First-principles data

At the RPBE-D3//r2SCAN+rVV10 level, W(NtBu)2(NMe2)2 adsorbed on amorphous Al2O3 with 7.2 OH per nm² (intact molecule, surface coverage 0.45 nm^-2) (remark: not checked against measurements; one small patch, and a learned potential made the glass; the surface is metastable, as it has a lower form; at best metastable, as a reacted form is lower in r2SCAN+rVV10) shows an adsorption energy, negative when adsorption is favourable of -1.50 eV.

At the HSE06-D3//r2SCAN+rVV10 level, β-phase Si3N4(0001) with 6.0 NH2 and 6.0 NH per square nanometre and BCl3 adsorbed on it (intact molecule, surface coverage 0.67 nm^-2) (remark: not checked against measurements) shows an adsorption energy, negative when adsorption is favourable of -1.82 eV.